Computed values

SrCaZnN₂ in Cmcm; r2SCAN meta-GGA (remark: doubtful); hole eff. mass (directional harmonic avg.): 0.833 m₀
Ga₂SeS in C2/m; r2SCAN+D3(BJ); hole eff. mass (directional harmonic avg.): 0.385 m₀